Compound	Symmetry	Case	Functional	Remark	Result
bond scission in Ta(NH)Cl5* to give TaCl5* and NH* on the N-terminated ε-TaN(10-11) slab	-	-	rev-vdW-DF2	this method missed its lab check; further bonds break past the saddle	activation barrier from the adsorbed reactant 1.67 eV
3C-SiC (space group F-43m) doped with 1.5×10²¹ cm⁻³ Bi occupying 3.12% of the C sites	-	periodically repeated neutral dopants, lattice constants fixed at the undoped r2SCAN values, no SOC	HSE06 on r2SCAN geometries	not checked against measurements	spectral weight kept by the unfolded band (at the Fermi surface) 69 %; share of the band on Bi (at the Fermi surface) 6.1 %; share of the band on the replaced atom before doping (at the Fermi surface) 0.9 %
O adatom on the Ru(0001) surface with an initial O areal density of 10.1 nm⁻²	-	in-plane cell area 1.59 nm²	rev-vdW-DF2	this method missed its lab check on clean surfaces	formation energy (against H2O(g) and H2(g)) 0.16 eV
Cu	Fm-3m	Ir substituting for Cu at the unstable stacking fault for 1/2[1-10] slip on (110)	DFT (r2SCAN)	not checked against measurements	segregation energy (on the site nearest the fault plane, negative if bound) 0.271 eV; segregation energy (on the lowest site near the fault, negative if bound) 0.006 eV
H-precovered 4H-SiC(0001) surface with bilayer steps, bare only where the reaction needs open sites	-	reaction B(CH3)3(g) → B(CH3)2* + CH3* (dissociative adsorption) at two neighbouring atoms of a step's edge (bare C and bare C), A = 2.62 nm² per surface cell	HSE06-D3(BJ)//r2SCAN+rVV10	not checked against measurements	adsorption energy before reaction (negative if bound) -0.42 eV; reaction energy (from the separated reactants to the product) -2.79 eV
CH3CH2I adsorbed on W(110)	-	-	rev-vdW-DF2	-	shortest bond from adsorbate I to surface W 2.83 Å; C-H bond length within the adsorbate 1.10 Å; C-C bond length within the adsorbate 1.50 Å; C-I bond length within the adsorbate 2.29 Å
OH-terminated m-ZrO2(-111) (4.5 bridging OH nm⁻²)	-	surface Zr atom (bonded to 6 O, and to O of the adsorbate; 1.8 Å below the adsorbate-free surface's top heavy atom) beside intact adsorbed MoO2Cl2, adsorbed at an areal density of 0.75/nm²	r2SCAN ΔSCF on r2SCAN+rVV10 geometries	its lab check passed, but had no case like this; its calibration, in a metal, may not carry over; a bond of the surface opens; less sure for a transition metal in a compound	core-level Zr 3d5/2 binding energy (from the vacuum level of the adsorbate-free surface, calibrated to one measured line) 186.22 eV
amorphous InGaZnO4	-	O atom (bonded to 1 In and 3 Zn; 3.37 Å from the defect) at an O vacancy (charge 0; the missing O was bonded to 1 In, 1 Ga and 2 Zn; nearest metals Ga at 1.5 Å, Zn at 1.7 Å, In at 2.3 Å, Zn at 2.6 Å and Zn at 3.3 Å)	DFT (r2SCAN)	not checked against measurements; a learned potential made the glass; with the core hole its sign may differ	initial-state O 1s binding-energy shift (relative to its element's mean in the defect-free film) -0.28 eV; initial-state O 1s binding-energy shift (relative to the same atom without the defect) 0.19 eV
the aqueous oxidation of the In-Sb bond of InCl2(H2O)-SbH2 (a cluster model of InSb) by Br2	-	3 further explicit waters, etchant at 1 mol/L, one-step oxidation	LC-ωPBE-D3(BJ)/SMD//B3LYP-D4	this method missed its lab check; includes the metal's uptake of water; the metal may hold too few waters	Gibbs energy of the reactant complex relative to the separated reactants (25 °C) 46.6 kJ/mol; Gibbs energy of the product complex relative to the separated reactants (25 °C) -240.9 kJ/mol
a-HfO2 with a surface OH coverage of 6.7 per nm²	-	tetrakis(dimethylamido)hafnium adsorbed on a full inhibitor layer of 3-hexyne (bound by hexyne + H* → C6H11*; 2.5 per nm²), A = 1.19 nm² per cell	transition-state theory on HSE06-D3(BJ)//r2SCAN+rVV10	not checked against measurements; one patch of a glass that a learned potential made; with estimated vibrations	Arrhenius activation energy of molecular desorption (250 °C) 0.67 eV; log10 of the rate constant of molecular desorption in s⁻¹ (150 °C) 11.1; log10 of the rate constant of molecular desorption in s⁻¹ (250 °C) 12.6
an isolated pair of neutral V and Ag atoms	-	lowest electronic state found, relative to the separate atoms	scalar-relativistic CCSD(T)	not checked against measurements; less sure, as one determinant describes the pair poorly	interaction energy (1.8 Å apart) 3.264 eV; interaction energy (2 Å apart) 0.529 eV
non-polar orthorhombic (Pbcn) HfO2 with Co on 6.25% of the cation sites and compensating vacancies on 3.12% of the O sites	-	stress-free, one quasi-random Hf30Co2O62 cell	HSE06 on r2SCAN+rVV10 geometries	not checked against measurements	energy relative to the polar Pca21 phase 31.0 meV per formula unit
Co	P6_3/mmc	isolated [2-1-10] wire in vacuum, 0.98 nm in diameter,, longitudinal transport at 300 K, 18 atoms per period	r2SCAN on rescaled PBEsol geometries	not checked against measurements; a lower magnetic state may have been missed	ballistic conductance (Fermi level shifted by -0.2 eV) 12.4 G₀; ballistic conductance (Fermi level shifted by -0.1 eV) 12.4 G₀; ballistic conductance (Fermi level shifted by +0.1 eV) 13.5 G₀; ballistic conductance (Fermi level shifted by +0.2 eV) 13.2 G₀
the reaction C2H4* → 2 CH2* on Al/Ni-terminated NiAl(110)	-	-	rev-vdW-DF2	not checked against measurements	reaction energy (each species adsorbed separately) 1.09 eV
the aqueous reaction S(O)2(OH)(OOH) + SiH(SiH3)3 → H2SO4 + SiH(SiH3)2(OSiH3)	-	undissociated molecules at 1 mol/L in pure water, no explicit solvent	LC-ωPBE-D3(BJ)/SMD//B3LYP-D4	checked against only a few measurements	Gibbs energy of reaction at 25 °C -492.9 kJ/mol
gaseous TiCl(NH2)2	-	name: diamidochlorotitanium	CCSD(T)//ωB97X-D3(BJ)	not checked against measurements; a ground state's spin is unsure	adiabatic electron affinity 0.48 eV; anion vertical detachment energy 0.96 eV
Al2MgO4 spinel	-	carbon atom occupying a magnesium lattice site	hybrid DFT (HSE06)	-	distance from the C atom to its nearest neighbour, O (charge -2) 1.29 Å; displacement of the C atom from the lattice site (charge -2) 1.70 Å
pseudomorphic rhenium on aluminum (111)	-	-	DFT (PBEsol)	the same calculation in r2SCAN+rVV10 missed its lab check on wetting	energy per atom to add monolayer 1 from the unstrained bulk metal (negative if it wets) 1.09 eV; energy per atom to add monolayer 2 from the unstrained bulk metal -0.46 eV; energy per atom to add monolayer 3 from the unstrained bulk metal 0.30 eV; change in surface energy from the first monolayer, against the bulk metal 2.50 J/m²; binding energy per atom of the first monolayer against free atoms (positive if bound) 7.70 eV; energy per atom to bury the first monolayer under the substrate's top layer -1.10 eV
tetragonal (P42/nmc) HfO2 with Gd on 3.12% of the cation sites and Nb on 3.12% of the cation sites	-	stress-free, one quasi-random Hf30GdNbO64 cell	r2SCAN+rVV10	not checked against measurements	Hill bulk modulus 195 GPa; Hill shear modulus 57 GPa
one Co atom on free-standing monolayer 1H-WSe2 with two neighbouring empty Se columns	-	-	r2SCAN+rVV10	not checked against measurements; assumes that the spin changes freely; leaving the opening costs more	barrier to pass through the sheet from where it lands 0.82 eV
PH3 on the Al/Rh-terminated (110) surface of RhAl	-	-	detailed balance with unit sticking on optB88-vdW//rev-vdW-DF2	the same calculation in rev-vdW-DF2 missed its lab check on binding energies	log10 of the desorption rate constant in s⁻¹ (200 °C) 0.3; log10 of the desorption rate constant in s⁻¹ (300 °C) 2.9; log10 of the desorption rate constant in s⁻¹ (400 °C) 4.7
O3 adsorbed on amorphous Si3N4 (NH2: 4.3 nm⁻², NH: 4.3 nm⁻²)	-	coverage 0.86 per nm², reacted: split into O2 (unbound) and O (on Si), 1 O-O bond opened	ωB97M-V//r2SCAN+rVV10	not checked against measurements; one small patch, and a learned potential made the glass; the surface is metastable, as it has a lower form; other products may be lower	reactive adsorption energy from the gas (negative if exothermic) -1.11 eV
cubic AsGa	-	vacancy–hydrogen defect pair (v_{Ga}–H_{i}), charge 0, spin 1, about Cs symmetry, nucleus: Ga with 4 As at 2.45 to 2.47 Å, 2.45 Å from the atom with the most spin, mean of 2 alike	hybrid DFT (HSE06)	the ground state is unsure; rough, as it's sensitive to the k-mesh; the isotropic part lacks core polarization	principal ⁶⁹Ga hyperfine value (smallest in size) -14.3 MHz; principal ⁶⁹Ga hyperfine value (middle in size) -23.7 MHz; principal ⁶⁹Ga hyperfine value (largest in size) -25.3 MHz
adlayer of EtCp on Si-terminated IrSi(011) (axes b < a < c)	-	in-plane cell area 1.57 nm²	rev-vdW-DF2	-	work function (0.6 per nm²) 4.61 eV; mean Bader charge per adsorbate (0.6 per nm²) -1.13 e; work function (1.3 per nm²) 4.42 eV; mean Bader charge per adsorbate (1.3 per nm²) -1.16 e; work function (1.9 per nm²) 4.27 eV; mean Bader charge per adsorbate (1.9 per nm²) -1.15 e
monoclinic As2Se3	P21/c	interstitial Zn, in the growth that favours it most, with chemical potentials relative to the elements of -1.43 eV for Zn	r2SCAN+rVV10 with HSE06 band edges	a lower state may be missing; not checked against measurements	formation energy with Fermi level at valence band top (charge +2) -0.23 eV; formation energy with Fermi level at valence band top (charge +1) 1.00 eV; formation energy with Fermi level at valence band top (charge 0) 2.14 eV; formation energy with Fermi level in mid gap 1.77 eV
Ir	Fm-3m	free-standing (110) nanofilm (thickness 1.09 nm), slab of 8 atomic layers, ordered F adlayer (9.5 atoms/nm²) on the top surface	RPBE on rescaled r2SCAN geometries	this method missed its lab check on elements' work functions	work function (mean of the top and bottom faces) 6.04 eV
Si(100)-(2×1) surface made up of H–Si–Si–NH2 dimers with all NH2 groups on one side of the row	-	band of the antisymmetric N-H stretch of NH2 bonded to Si (4 modes per cell), in-plane cell area of 1.2 nm²	rev-vdW-DF2	-	mean length of the stretching bonds 1.023 Å
homogeneous gas reaction InF3 + H → InF2 + HF (abstraction by H)	-	-	PBE0-D3(BJ)//ωB97X-D3(BJ)	-	reaction enthalpy at 298 K -143.3 kJ/mol
reaction Ta(CH3)3Cl2* + SiI3* → Ta(CH3)3Cl* + SiClI3* on the Si-terminated TaSi2(10-12) surface	-	-	harmonic transition-state theory on r2SCAN+rVV10//rev-vdW-DF2	the same calculation in rev-vdW-DF2 missed its lab check on barriers	log10 of the forward rate constant in s⁻¹ (200 °C, per site at unit coverages) -8.1; log10 of the forward rate constant in s⁻¹ (300 °C, per site at unit coverages) -4.4; log10 of the forward rate constant in s⁻¹ (400 °C, per site at unit coverages) -1.7; log10 of the backward rate constant in s⁻¹ (300 °C, per site at unit coverages) 3.7
Si0.5Ge0.5(100)-(2×1), with one Cl on each dimer atom	-	etch step (*Ge)(*GeCl)(*Si)SiCl + HCl(g) → (*GeCl)(*Si)SiCl2 + *GeH (HCl breaking the Si-Ge back bond), 1.22 nm² cell	r2SCAN+rVV10	this method missed its lab check on barriers; one random arrangement of the alloy	activation barrier (from the adsorbed state) 1.62 eV; transition-state energy (relative to the separated reactants) 1.45 eV; reverse barrier 1.25 eV; overall barrier (largest rise from any state to a later one) 1.62 eV
added Na atom in a-Na2Si2O5	-	in charge state +1, E_F = (E_VBM + E_CBM)/2, averaged over the most favourable site per cell	r2SCAN+rVV10 on r2SCAN geometries	not checked against measurements; a learned potential made the glass	solution energy (against bulk Na) -1.56 eV; solution energy (against a free Na atom) -2.69 eV
pristine Mo(110)	-	MoO2Cl2 adsorbed on a full inhibitor layer of benzotriazole (bound by benzotriazole → C6H5N3*; 2.0 per nm²), 1.54 nm² supercell, gas pressure 10 Pa	transition-state theory on rev-vdW-DF2//r2SCAN+rVV10	not checked against measurements; with estimated vibrations	log10 of the equilibrium fractional coverage by the intact molecule, ignoring reactions (400 °C) 0.0